With r²SCAN+rVV10 with HSE06 band edges, we obtain for Fm-3m Al(111) on Pnma BaCO3(100) (remark: this method failed a lab check: a barrier's change between two metals on one substrate) a Schottky barrier height for electrons of 2.19 eV and a Schottky barrier height for holes of 4.08 eV.
With r²SCAN+rVV10 with HSE06 band edges, we obtain for ZnSe (110)/CrN (100) a VBO (ZnSe − CrN) of -0.239 eV and a CBO (ZnSe − CrN) of 0.484 eV.
Calculations on the 2D heterostructure SnSe2/InSe with r²SCAN+rVV10 with HSE06 band edges yield a CBO (SnSe2 − InSe) of -0.952 eV.
With r²SCAN+rVV10 with HSE06 band edges, we obtain for the WN (0001)/YScO3 (110) contact (remark: this method failed a lab check: a barrier's change between two metals on one substrate) a Schottky barrier height for electrons of 2.48 eV and a Schottky barrier height for holes of 3.82 eV.
Calculations on P4/nmm SnO(001) on F-43m GaP(110), fit 2 with r²SCAN+rVV10 yield a work of separation of 0.521 J m⁻², a minimum interfacial distance of 2.73 Å and an interfacial dipole shift of -0.851 eV.
With r²SCAN+rVV10, we obtain for cubic NbN (100)/MgCu2 (100) a work of separation of 1.76 J m⁻², a minimum interfacial distance of 2.02 Å and a work function difference (NbN minus MgCu2) of -1.40 eV.
Calculations on the interface of GaN with In0.1875Al0.375Ga0.4375N, (0001) orientation, at the in-plane lattice constant of GaN with HSE06+SOC yield a CBO (In0.1875Al0.375Ga0.4375N − GaN) of -0.0762 eV, a computed band gap Eg of GaN of 3.22 eV and a computed band gap Eg of In0.1875Al0.375Ga0.4375N of 3.20 eV.
Calculations on the InP (110)–WC interface with DFT-r2SCAN yield an interfacial energy per unit area (γ_int) of 2.41 J m⁻².